First-principles data

Formula	Space group	Case	Method	Remark	Result
AgPd4Y	F-43m, no. 216	-	r²SCAN	without LO-TO splitting	ω_max(Γ) 296 cm⁻¹
AlBAs2	R3m, no. 160	pressurized to 10 GPa	LDA	-	volume per atom 16.1 A^3/atom
Co2TaB2	I4/mmm, no. 139	(110) biaxial strain, ε = -2.25%	GGA-PBEsol	-	density of states within about 0.2 eV of the Fermi energy 0.543 states/eV per atom; E_strain 22.16 meV per atom; half-trace of the in-plane stress tensor (compression negative) -17.51 GPa
HfSeTe	P3m1	at 3 GPa	rMS-RPBEl	-	density of states within about 0.2 eV of the Fermi energy 0.204 states/eV per atom; ⟨vF⟩ 3.929 10⁵ m/s
AuGeSb	P2_13, no. 198	-	BEEF-vdW	doubtful	density of states within about 0.4 eV of the Fermi energy 0.464 states/eV per atom
CoFeMn2Ba2P4	C222, no. 21	-	PBEsol+DMFT	-	largest paramagnetic-state d-shell local moment at long times 0.677 μB; largest equal-time local magnetic moment of any d shell 2.058 μB; quasiparticle mass enhancement factor m*/mb 1.570
InZnAu	F-43m, no. 216	-	r²SCAN	-	volumetric mass density 10.02 g/cc; average nearest-neighbour interatomic distance 2.728 Å; a-axis lattice constant 6.301 Å; average Au-site bond length (8 nearest neighbors) 2.728 Å
Al2ZnNiIr2Ta3	Amm2, no. 38	-	HSE06	-	volume per atom 15.0 A^3/atom